Computed values

Task: estimate the RPBE//rev-vdW-DF2 result for the dissociation of adsorbed CpH into adsorbed Cp and H on Ru(0001).
Answer: activation energy (Ea) relative to the adsorbed reactant state 0.34 eV and TS energy vs. gas-phase reactant -0.53 eV

Q: What does r²SCAN+rVV10//rev-vdW-DF2 give for splitting of CH3C(CH)CH* into co-products CH3CCH* and CH* on the (110) face of molybdenum (remark: the same calculation in rev-vdW-DF2 missed its lab check)?
A: The activation energy (Ea) relative to the adsorbed reactant state is 0.24 eV.

Task: estimate the r²SCAN+rVV10//rev-vdW-DF2 result for the reaction CH3CH2I* → CH2CH2I* + H* on Ir(111) (remark: the same calculation in rev-vdW-DF2 missed its lab check; further bonds break past the saddle).
Answer: activation energy (Ea) relative to the adsorbed reactant state 0.23 eV and TS energy vs. gas-phase reactant -1.19 eV

Q: What does RPBE//rev-vdW-DF2 give for the surface reaction Ti(CH3CH(CH3)O)(NH)(ads) → Ti(NH)(ads) + CH3CH(CH3)O(ads) on TiN(100) with mixed N/Ti termination?
A: The activation energy (Ea) relative to the adsorbed reactant state is 2.26 eV.

Task: estimate the r²SCAN+rVV10//rev-vdW-DF2 result for the reaction Mo(OH)* → MoO* + H* on Mo/Si-terminated tetragonal MoSi2(110) (remark: the same calculation in rev-vdW-DF2 missed its lab check).
Answer: activation energy (Ea) relative to the adsorbed reactant state 1.23 eV

Task: estimate the rev-vdW-DF2 result for the decomposition of chemisorbed or physisorbed SiHCH2CHCH2 to surface-bound SiCH2CHCH2 and H on Co/Si-terminated CoSi(100) (remark: this method missed its lab check).
Answer: activation energy (Ea) relative to the adsorbed reactant state 0.31 eV

Q: What does optB88-vdW//rev-vdW-DF2 give for C–Si bond cleavage in chemisorbed SiC, leaving C and Si adatoms on Rh(211) (remark: the same calculation in rev-vdW-DF2 missed its lab check)?
A: The activation energy (Ea) relative to the adsorbed reactant state is 0.44 eV.

Q: What does r²SCAN+rVV10//rev-vdW-DF2 give for the reaction Al(CH3CH(CH2)CH3)3* → Al(CH3CH(CH2)CH3)2* + CH3CH(CH2)CH3* on Al/Ni-terminated NiAl(110) (remark: the same calculation in rev-vdW-DF2 missed its lab check)?
A: The activation energy (Ea) relative to the adsorbed reactant state is 0.05 eV and the TS energy vs. gas-phase reactant is -1.33 eV.

Task: estimate the r²SCAN+rVV10//rev-vdW-DF2 result for the reaction B2* → 2 B* on Si-terminated C54-TiSi2(111) (remark: the same calculation in rev-vdW-DF2 missed its lab check; the saddle has no imaginary mode on a rigid slab; the surface itself rearranges; the barrier may be too low, as DFT didn't follow the whole path).
Answer: activation energy (Ea) relative to the adsorbed reactant state 1.67 eV

Task: estimate the RPBE//rev-vdW-DF2 result for the decomposition of chemisorbed or physisorbed AlClI3 to surface-bound AlClI2 and I on Al/Sc-terminated Al3Sc(111) (remark: further bonds break past the saddle).
Answer: activation energy (Ea) relative to the adsorbed reactant state 0.28 eV

Q: What does rev-vdW-DF2 give for MoO(OH)Cl_ads → MoOCl_ads + OH_ads on Mo2N(001) (β phase, Mo/N surface termination) (remark: this method missed its lab check)?
A: The activation energy (Ea) relative to the adsorbed reactant state is 0.57 eV.

Task: estimate the RPBE//rev-vdW-DF2 result for the ligand-dissociation step Ni(cyclo[C(CHCH3)CHCHCHCH])* ⟶ Ni* + cyclo[C(CHCH3)CHCHCHCH]* at the Ni(111) surface.
Answer: activation energy (Ea) relative to the adsorbed reactant state 0.39 eV